{"compound": "Al substituting for Si at the Σ3 (111)[11̄0] symmetric tilt boundary in fluorite NiSi₂", "system": "most stable site, one solute atom per 0.88 nm²", "method": "DFT-r2SCAN", "shortest Al-Ni distance from the solute [Å]": 2.35, "shortest Al-Si distance from the solute [Å]": 2.63, "Bader charge of the Al solute [e]": 2.20, "Voronoi volume of the Al solute [Å³]": 14.3}